Calculations on InF(OH)2 → InF(OH) + OH (gas phase) with PBE0-D3(BJ)//ωB97X-D3(BJ) (remark: not checked against measurements) yield a bond dissociation energy at 0 K of 3.31 eV. With rev-vdW-DF2, we obtain for adsorbed MoOBr3 on Mo(110) a zero-point energy change on adsorption of 0.01 eV, a net Bader charge on the adsorbate of -1.98 e, a work function change on adsorption (one adsorbate per 1.12 nm²) of -0.45 eV and a highest harmonic wavenumber of the adsorbate of 442 cm-1. Calculations on a Zn atom (neighbours O at 1.99, 2.01 and 2.01 Å; nearest metal Zn at 2.65 Å; 1.86 Å from the defect) with the most spin in its sphere at an O vacancy (charge +1; the missing O was bonded to 1 Ga and 3 Zn; nearest metals Zn at 1.8 Å, Zn at 1.9 Å, Zn at 2.6 Å, Ga at 3.0 Å and In at 3.4 Å) in amorphous form of InGaZnO4 with LAK on r²SCAN geometries (remark: not checked against measurements; a learned potential made the glass; the isotropic part lacks core polarization; this form is never the stable one in HSE06) yield an isotropic ⁶⁷Zn hyperfine coupling of 373 MHz, a principal ⁶⁷Zn hyperfine value (smallest in size) of 362 MHz, a principal ⁶⁷Zn hyperfine value (middle in size) of 363 MHz and a principal ⁶⁷Zn hyperfine value (largest in size) of 394 MHz. With rev-vdW-DF2 on r²SCAN+rVV10 geometries, we obtain for the reaction Si-O + H2O → Si-OH + H-O of one molecule with one Si-O bond in glassy SiO_x at x = 1.5 (Si44O66 structural model) (scission of a representative 1.6 Å bond, with 4 O around the attacked silicon and 2 Si subtending 156° at the leaving oxygen) (remark: the same calculation in r2SCAN+rVV10 missed its lab check on reaction energies; the glass is a bond-switching model; the attacked bond doesn't fully break) a reaction energy (from the free gas and the empty glass, negative if favourable) of 0.45 eV. Calculations on the ligand transfer F* + GaCl3 → Cl* + GaFCl2, which hands Cl to a top Ga atom (originally bonded to 3 F and 2 O) on surface-fluorinated β-Ga2O3(010), 11.6 F nm⁻² (lateral cell area of 1.37 nm²) with r²SCAN+rVV10 (remark: not checked against measurements; the surface is metastable, as it has a lower form) yield an adsorption energy before reaction (negative if bound) of -2.00 eV and a reaction energy (from the separated reactants to the adsorbed products, before desorption) of -1.54 eV. Calculations on an O atom (neighbours In at 2.12 Å (which has 5 O), In at 2.16 Å (5 O), In at 2.27 Å (5 O), In at 2.34 Å (4 O); 3.14 Å from the defect) at an O vacancy holding one H (charge -1; as H on metal; the missing O was bonded to 4 In; nearest metals Ga at 1.6 Å, In at 2.2 Å, In at 2.3 Å, In at 2.6 Å and In at 3.7 Å) in a-In-Ga-O (cation ratio In:Ga = 3:1) with HSE06 ΔSCF on r²SCAN geometries (remark: not checked against measurements; a learned potential made the glass; it may ionize in a larger cell; metals trap two of the electrons, and in HSE06 such forms are almost never as stable as charge +1; without the cell's charged background, about 0.2 eV higher per unit of positive charge) yield a core-level O 1s binding-energy shift (relative to its element's mean in the defect-free film) of 0.08 eV. Calculations on P21/c Hf0.5Zr0.5O2 with 3.12% of the cations replaced by Mg, charge-balanced by O vacancies at 1.56% site concentration (on a (001) polar-phase template at -2% epitaxial strain, in its own energetically favored orientation, one Zr16Hf15MgO63 quasirandom configuration) with r²SCAN+rVV10 (remark: not checked against measurements) yield a mean static permittivity (at fixed strain) of 17.3, a static permittivity normal to the film (at fixed strain, with its long axis along the film's normal and its twofold axis in the film's plane) of 15.0, a mean optical permittivity of 4.70, a lowest principal static permittivity (at fixed strain) of 14.6, a middle principal static permittivity (at fixed strain) of 18.2 and a highest principal static permittivity (at fixed strain) of 19.1. Calculations on gaseous TiI (name: titanium monoiodide) with ωB97M-V without VV10//ωB97X-D3(BJ) yield a dipole moment of 4.91 D. With r²SCAN-D4//ωB97X-D3(BJ), we obtain for the gas-phase insertion TaF5 + SiCl2 → Ta(SiCl2F)F4 (remark: the same calculation in ωB97M-V missed its lab check on transition metals' reaction enthalpies) a reaction enthalpy at 298 K of -110.1 kJ/mol. Calculations on gaseous Ga(NEt2) with PBE0-D3(BJ) yield a Ga-N distance (centre to ligand) of 1.894 Å, an intrinsic atomic orbital charge on the central Ga of 0.28 e and a Bader charge on the central Ga of 0.57 e. Calculations on transgranular (lattice) diffusion of As in fcc Cu with RPBE (remark: the same calculation in r2SCAN missed its lab check) yield an activation energy including any defect formation of 1.43 eV. Calculations on gaseous GeCl3Br⁺ (doublet, cation of: bromotrichlorogermane) with ωB97X-D3(BJ) yield a highest Hirshfeld spin population on one Cl atom of 0.32 and a Hirshfeld spin population on the Br atom of 0.68. With DD-r²SCAN, we obtain for substitutional In on the Hf site in monoclinic HfO2 (net spin moment: 2 μB for charge +1, 1 μB for charge 0) (remark: the same atoms are lower as another defect; the host itself traps this carrier about as well) a transition level above valence band (+1/0) of 0.85 eV and a transition level below conduction band (+1/0) of 5.73 eV. With r2SCAN, we obtain for an O atom (neighbours Ga at 1.85 Å (which has 4 O), Ga at 1.87 Å (4 O), Zn at 1.99 Å (3 O); 2.55 Å from the defect) at an O vacancy (charge 0; the missing O was bonded to 1 In, 2 Ga and 1 Zn; nearest metals In at 1.4 Å, Ga at 1.8 Å, Zn at 2.5 Å, Ga at 2.5 Å and Ga at 3.5 Å) in a-InGaZnO (In:Ga:Zn = 1:2:1) (remark: not checked against measurements; a learned potential made the glass; with the core hole its sign may differ) an initial-state O 1s binding-energy shift (relative to its element's mean in the defect-free film) of 0.39 eV and an initial-state O 1s binding-energy shift (relative to the same atom without the defect) of 0.53 eV. Calculations on a two-atom system of uncharged Pd and La in free space (lowest-energy state found, zero impact parameter, as a function of c.m. collision energy) with scalar-relativistic LDA (remark: not checked against measurements) yield a distance of closest approach (at 1000 eV) of 0.720 Å and a distance of closest approach (at 3000 eV) of 0.523 Å. Calculations on the reaction O(surface) + 2 HCl(g) → 2 Cl(surface) + H2O(g) on surface obtained from bare rutile SnO2(110) by removing 2.3 O per nm² and incorporating 2 Cl for every O lost (lateral cell area of 1.29 nm²) with (RPA+rSE)@PBEsol//r²SCAN+rVV10 (remark: not checked against measurements; sensitive to the slab's thickness) yield a mean reaction energy (from zero up to this coverage) of -1.85 eV. Calculations on the gas-phase dissociation CH2tBu → Me2C=CH2 + CH3 (parent molecule: neopentyl radical) with ωB97M-V//ωB97X-D3(BJ) (remark: not checked against measurements) yield a bond dissociation energy at 0 K of 0.83 eV. Calculations on the gas-phase reaction Nb(OtBu)5 → Nb(OtBu)4 + OtBu with PBE0-D3(BJ) yield a Nb-O distance to the leaving ligand in the reactant of 1.921 Å, a total Wiberg-Mayer bond order to the leaving ligand of 0.86, a relaxed force constant of the bond that breaks of 290 N/m, a Bader charge on the leaving ligand in the reactant of -0.59 e and an electronic dissociation energy to unrelaxed fragments of 480 kJ/mol. With PBEsol, we obtain for GaN (wurtzite), Zn content 4.17% and Ti content 4.17% of cation sites (zero pressure, one Ga44Zn2Ti2N48 SQS, single-domain state) (remark: the same calculation in r2SCAN+rVV10 missed its lab check) a piezoelectric constant d33 of 3.0 pm/V, a piezoelectric constant d31 of -1.5 pm/V, a piezoelectric constant d15 of -3.1 pm/V and a piezoelectric constant d33,f of a clamped film (along c) of 2.14 pm/V. With ωB97M-V//r²SCAN+rVV10, we obtain for TiCl4 adsorbed on GaN(0001), with OH on three in four of the top Ga atoms and H2O on the rest (coverage 0.95 per nm², intact) (remark: not checked against measurements; partly dissociated, with a bond stretched by over 18%; the slab has an unscreened polarization field; the surface is metastable, as it has a lower form; a bond of the surface opens) an adsorption energy (negative if bound) of -1.51 eV. Calculations on a free-standing (-111) slab of monoclinic (P21/c) ZrO2 with 5 cation layers (O → NH substitution, 2 per 44 Å² on each side) with r²SCAN+rVV10 (remark: the same calculation in HSE06 missed its lab check; sensitive to the arrangement of H; the k-mesh can miss a band edge) yield an ionisation energy (from the bulk band edge, mean of both faces) of 6.05 eV. With LAK with a full core hole on r²SCAN geometries, we obtain for an O atom (neighbours Zn at 1.91 Å (which has 4 O), In at 2.14 Å (6 O), In at 2.18 Å (5 O), In at 2.25 Å (6 O)) in a-InGaZnO (In:Ga:Zn = 2:2:1) (quenched sample no. 1, free of defects, convolved with a 1 eV broadening function, energies calibrated on the observed peak of ZnO) (remark: not checked against measurements; a learned potential made the glass) a peak cross-section of the O K-edge absorption (1st of 3 peaks) of 0.78 Mb, a peak cross-section of the O K-edge absorption (2nd of 3 peaks) of 0.89 Mb and a peak cross-section of the O K-edge absorption (3rd of 3 peaks) of 0.40 Mb. With transition-state theory on r²SCAN-D4//PBE0-D3(BJ), we obtain for the gas-phase reaction Be(OiPr)2 → BeH(OiPr) + Me2CO (remark: not checked against measurements; the saddle lies below the separated products) a log10 of the high-pressure rate constant in s⁻¹ (200 °C) of -3.8, a log10 of the high-pressure rate constant in s⁻¹ (300 °C) of -0.8 and a log10 of the high-pressure rate constant in s⁻¹ (400 °C) of 1.3. With rev-vdW-DF2//r²SCAN+rVV10, we obtain for SiH2(NEt2)2 adsorbed on fluorinated wurtzite ZnO(10-10), with 11.9 F per nm² (molecular adsorption, coverage 0.50 nm⁻²) (remark: not checked against measurements; the surface is metastable, as it has a lower form; a bond of the surface opens) an adsorption energy (negative if bound) of -1.45 eV.